First-principles data

[r²SCAN with HSE06's shift] amorphous As21Ge21Se30Te28 (remark: a learned potential made the glass; this method failed a lab check: Tauc gap, between like materials): calculated Tauc gap = 1.00 eV
[r²SCAN+rVV10] a-As35Ge17Se48 (remark: a learned potential made the glass): density = 4.413 g/cm³, Young's modulus = 19.6 GPa, mean coordination = 2.70, mean bond length = 2.430 Å, formation energy = -0.0714 eV/atom
[r²SCAN with HSE06's shift] a-Ti0.36Ta0.26Y0.2Zr0.18O2.03 (remark: a learned potential made the glass): calculated Tauc gap = 4.27 eV, refractive index at 633 nm = 2.213
[r²SCAN with HSE06's shift] amorphous Si73Mg27 oxynitride with 55% N (remark: a learned potential made the glass): calculated Tauc gap = 4.93 eV, refractive index at 633 nm = 1.822
[r2SCAN] a-Ta0.84Nb0.16O2.5 (remark: a learned potential made the glass): static dielectric constant = 22.1
[r2SCAN] B13Fe78Mo9 amorphous alloy (remark: a learned potential made the glass): density = 7.760 g/cm³, mean coordination = 12.3, mean bond length = 2.539 Å, formation energy = 0.127 eV/atom
[r2SCAN] amorphous Fe63B14Co13Ti10 (remark: a learned potential made the glass): density = 7.218 g/cm³, mean coordination = 12.4, mean bond length = 2.529 Å, formation energy = -0.00926 eV/atom
[r²SCAN with HSE06's shift] a-Ge14S6Se69Te11 (remark: a learned potential made the glass): refractive index at 1550 nm = 2.669